Simulation summary

Within r2SCAN+rVV10, Hf4PtSe5Te5 [P3m1] is found to have a density of 7.866 g/cm³, a mean distance to the nearest neighbour of 2.724 Å, a lattice constant a of 3.856 Å, a lattice constant c of 31.84 Å and a mean distance from the Pt site to its 6 nearest neighbours of 2.604 Å. Within DFT (r2SCAN), Hf2VNi3 [R-3m] is found to have a density of 11.41 g/cm³, a mean distance to the nearest neighbour of 2.558 Å, a lattice constant a of 4.996 Å, a lattice constant c of 11.79 Å and a mean distance from the Hf site to its 16 nearest neighbours of 2.927 Å. Within DFT (r2SCAN), CuNiSn [P-62m] is found to have a density of 9.051 g/cm³, a mean distance to the nearest neighbour of 2.568 Å, a lattice constant a of 7.185 Å, a lattice constant c of 2.966 Å and a mean distance from the Cu site to its 13 nearest neighbours of 2.806 Å. Ta3W4 [R3m] was studied in DFT (r2SCAN), where its density equals 18.15 g/cm³, its mean distance to the nearest neighbour equals 2.757 Å, its lattice constant a equals 4.547 Å, its lattice constant c equals 19.59 Å and its mean distance from the W site to its first shell of neighbours equals 2.848 Å. CsRbPtH4 [I-4m2] was studied in hybrid DFT (HSE06), where its density equals 4.271 g/cm³, its mean distance to the nearest neighbour equals 2.062 Å, its lattice constant a equals 6.201 Å, its lattice constant c equals 8.443 Å and its mean distance from the Pt site to its 4 nearest neighbours equals 1.650 Å. Within DFT (r2SCAN), Ca4As2HBr [R3m] (R3m ordering, 30% unlike pairs) is found to have a density of 3.109 g/cm³, a mean distance to the nearest neighbour of 2.849 Å, a lattice constant a of 4.276 Å and a lattice constant c of 79.14 Å. BiOF [R-3m] was studied in DFT (PBEsol), where its density equals 8.847 g/cm³, its mean distance to the nearest neighbour equals 2.330 Å, its lattice constant a equals 3.966 Å, its lattice constant c equals 20.17 Å and its mean distance from the Bi site to its 8 nearest neighbours equals 2.463 Å. In the lab, BiOF (E0_1 type, P4/nmm) shows a density of 9.1 g/cm³. NaCl-type InTe (uniaxial [110] strain of +1%) was studied in DFT (r2SCAN), where its density equals 6.634 g/cm³, its mean distance to the nearest neighbour equals 3.105 Å, its shortest distance from Te to its first shell of neighbours equals 3.105 Å, its longest distance from Te to its first shell of neighbours equals 3.126 Å and its mean transverse strain equals -0.343 %. As measured, unstrained InTe (tetragonal, I4/mcm) has a density of 6.29 g/cm³. Within DFT (r2SCAN), Ga2Al5P4As3 [R3m] is found to have a density of 3.449 g/cm³, a mean distance to the nearest neighbour of 2.389 Å, a lattice constant a of 3.928 Å, a lattice constant c of 67.36 Å and a mean distance from the Ga site to its 4 nearest neighbours of 2.411 Å. BaIn [Pm-3m] was studied in DFT (PBEsol), where its density equals 5.740 g/cm³, its mean distance to the nearest neighbour equals 3.618 Å, its lattice constant a equals 4.178 Å and its shortest distance from In to another atom equals 3.618 Å. Within DFT (r2SCAN), ordered NbVSi2As1.5P0.5 [I4mm] is found to have a density of 6.055 g/cm³, a mean distance to the nearest neighbour of 2.547 Å, a lattice constant a of 4.851 Å, a lattice constant c of 15.29 Å and a mean distance from the Nb site to its 9 nearest neighbours of 2.676 Å. Within DFT (r2SCAN), Ir2NiAg3 [C2/m] is found to have a density of 14.21 g/cm³, a mean distance to the nearest neighbour of 2.701 Å, a lattice constant a of 9.591 Å, a lattice constant b of 2.718 Å, a lattice constant c of 7.649 Å and a β of the conventional cell of 116.0 °. Within DFT (r2SCAN), Pd5CuP [P4/mmm] is found to have a density of 10.19 g/cm³, a mean distance to the nearest neighbour of 2.502 Å, a lattice constant a of 3.891 Å, a lattice constant c of 6.748 Å and a mean distance from the Pd site to its first shell of neighbours of 2.617 Å. Sc2GeTe4 [Fd-3m] was studied in DFT (r2SCAN), where its density equals 4.931 g/cm³, its mean distance to the nearest neighbour equals 2.865 Å, its lattice constant a equals 12.19 Å and its mean distance from the Te site to its 4 nearest neighbours equals 2.914 Å. Within DFT (r2SCAN), Cu2HgGeSe3Te [Amm2] is found to have a density of 6.454 g/cm³, a mean distance to the nearest neighbour of 2.469 Å, a lattice constant a of 8.371 Å, a lattice constant b of 8.330 Å and a lattice constant c of 11.29 Å. CeReIn5 [P4/mmm] was studied in DFT (PBEsol), where its density equals 9.164 g/cm³, its mean distance to the nearest neighbour equals 2.902 Å, its lattice constant a equals 4.728 Å, its lattice constant c equals 7.298 Å and its mean distance from the Ce site to its 14 nearest neighbours equals 3.325 Å. ordered In0.5Al0.5N [P3m1] was studied in hybrid DFT (HSE06), where its density equals 5.481 g/cm³, its mean distance to the nearest neighbour equals 1.949 Å, its lattice constant a equals 3.307 Å, its lattice constant c equals 5.431 Å and its mean distance from the N site to its 4 nearest neighbours equals 2.033 Å. MoFe2AuN [P4/mmm] was studied in DFT (PBEsol), where its density equals 11.41 g/cm³, its mean distance to the nearest neighbour equals 2.120 Å, its lattice constant a equals 3.892 Å, its lattice constant c equals 4.020 Å and its mean distance from the Mo site to its 2 nearest neighbours equals 2.010 Å. Within r2SCAN+rVV10, K2HfBr5I [I4mm] is found to have a density of 4.298 g/cm³, a mean distance to the nearest neighbour of 2.866 Å, a lattice constant a of 7.418 Å, a lattice constant c of 11.00 Å and a mean distance from the K site to its 14 nearest neighbours of 3.886 Å. Within DFT (PBEsol), LaNbB4 [P6/mmm] is found to have a density of 6.952 g/cm³, a mean distance to the nearest neighbour of 2.091 Å, a lattice constant a of 3.133 Å, a lattice constant c of 7.729 Å and a mean distance from the La site to its 12 nearest neighbours of 2.867 Å. LiScPb2O6 [P-31m] was studied in DFT (r2SCAN), where its density equals 7.347 g/cm³, its mean distance to the nearest neighbour equals 2.087 Å, its lattice constant a equals 5.422 Å, its lattice constant c equals 4.992 Å and its mean distance from the Sc site to its 6 nearest neighbours equals 2.157 Å. Fe2Co2Cu5Au3 [Cm] was studied in DFT (PBEsol), where its density equals 12.33 g/cm³, its mean distance to the nearest neighbour equals 2.475 Å, its lattice constant a equals 7.050 Å, its lattice constant b equals 7.758 Å, its lattice constant c equals 5.874 Å and its β of the conventional cell equals 107.4 °. TiNb2Ge2 [P4/mbm] was studied in DFT (r2SCAN), where its density equals 7.671 g/cm³, its mean distance to the nearest neighbour equals 2.591 Å, its lattice constant a equals 6.782 Å, its lattice constant c equals 3.567 Å and its mean distance from the Ge site to its 9 nearest neighbours equals 2.663 Å. Within rev-vdW-DF2, AsS2 [P63/mmc] is found to have a density of 4.006 g/cm³, a mean distance to the nearest neighbour of 2.577 Å, a lattice constant a of 3.499 Å, a lattice constant c of 10.87 Å and a shortest distance from As to another atom of 2.577 Å. Within DFT (r2SCAN), CdZnPbO4 [P2/m] is found to have a density of 8.283 g/cm³, a mean distance to the nearest neighbour of 2.107 Å, a lattice constant a of 5.417 Å, a lattice constant b of 3.237 Å, a lattice constant c of 10.27 Å and a β of the conventional cell of 91.02 °. Ca2Cu2Zn [Immm] was studied in DFT (r2SCAN), where its density equals 4.380 g/cm³, its mean distance to the nearest neighbour equals 2.731 Å, its lattice constant a equals 4.251 Å, its lattice constant b equals 5.366 Å, its lattice constant c equals 9.062 Å and its mean distance from the Cu site to its 4 nearest neighbours equals 2.595 Å. FeCo3Si2 [C2/m] (C2/m ordering, 41% unlike pairs) was studied in DFT (PBEsol), where its density equals 7.717 g/cm³, its mean distance to the nearest neighbour equals 2.307 Å, its lattice constant a equals 11.49 Å, its lattice constant b equals 3.909 Å, its lattice constant c equals 6.569 Å and its β of the conventional cell equals 122.6 °. Within DFT (r2SCAN), NbSi7C3Ge5 [R3m] is found to have a density of 4.133 g/cm³, a mean distance to the nearest neighbour of 2.128 Å, a lattice constant a of 3.620 Å, a lattice constant c of 73.17 Å and a mean distance from the Nb site to its 3 nearest neighbours of 2.166 Å. Within DFT (PBEsol), UMn2Sn2 [I4/mmm] (remark: not the ground state) is found to have a density of 9.911 g/cm³, a mean distance to the nearest neighbour of 2.697 Å, a lattice constant a of 4.034 Å, a lattice constant c of 12.05 Å and a mean distance from the Sn site to its 5 nearest neighbours of 2.625 Å. Pd3Sn [Fm-3m] was studied in DFT (PBEsol), where its density equals 11.54 g/cm³, its mean distance to the nearest neighbour equals 2.736 Å, its lattice constant a equals 6.318 Å and its mean distance from the Pd site to its 8 nearest neighbours equals 2.736 Å. Within DFT (r2SCAN), Cu3AlGa2Te6 [Cm] (Cm ordering, 53% unlike pairs) is found to have a density of 5.665 g/cm³ and a mean distance to the nearest neighbour of 2.580 Å. VW3S4Se4 [Imm2] was studied in r2SCAN+D3(BJ), where its density equals 7.595 g/cm³, its mean distance to the nearest neighbour equals 2.418 Å, its lattice constant a equals 3.235 Å, its lattice constant b equals 25.26 Å, its lattice constant c equals 5.600 Å and its mean distance from the V site to its 6 nearest neighbours equals 2.426 Å.